Simulation summary

crystal & symmetry & case & functional & remark & result \\
\hline
Cr1 Rh2 Te4 & C2/m, no. 12 & - & GGA-PBEsol & - & N(E) within ~0.2 eV of EF 0.663 states/eV per atom; spin polarisation of the electronic states near the Fermi level 0.72 %; maximum atom-resolved spin moment 2.826 Bohr magnetons \\
Cl2 H4 Mn1 O2 & C2/m, no. 12 & +3% uniaxial strain along [001] & r²SCAN & not the ground state & longest H–neighbour distance in the first coordination sphere 0.977 Å; average strain perpendicular to the loading direction -0.768 % \\